DFT results

PBE run on MnNiTi2O6 in R3 (remark: not the ground state) finished: highest Γ-point phonon frequency of the simulation cell = 713.6 cm⁻¹, largest on-site spin moment = 3.922 μB, alloy formation enthalpy from the R3c parent compounds MnTiO3 and NiTiO3 = 9.922 meV per atom
HSE06@PBE run on Bi2Sb2SeTe5 in C2/m, sheet, 2 layers finished: ionisation energy = 5.13 eV
PBE run on MnP-type nickel monosilicide, neutral silicon-on-nickel antisite (Si_{Ni}), 32-atom supercell, Ni-rich conditions finished: E_form = 3.76 eV
PET-OMat-S (machine-learned potential) run on rhombohedral GeSb2Te4 (GST124) in R3m, substitutional sulfur on the tellurium site (S_{Te}) (next to 3 Sb), 1 out of 16 finished: substitution energy = 0.01 eV
PBE run on orthorhombic AlGa2As3(010) surface in Imm2, 12.2 Å thick finished: E_vac − E_CBM = 4.10 eV
r²SCAN+D3(BJ)-ATM run on W3GeSi5 in Fmm2, neutral Si vacancy (next to 1 Ge, 4 Si and 5 W), 27-atom cell finished: DOS within ~0.4 eV of E_F = 0.323 states/eV per atom
PBE+D3(BJ) run on beta-gallium telluride, ultrathin sheet, layer count 2 finished: E_vac − E_CBM = 4.06 eV
LAK run on monoclinic Si5C2Ge3 in C2, substitutional bismuth on the germanium site (Bi_{Ge}) (site 1 of 2), 1 out of 9 finished: calculated widest DOS gap near the Fermi level E_F = 0.751 eV, calculated electronic gap between occupied and empty levels = 0.000 eV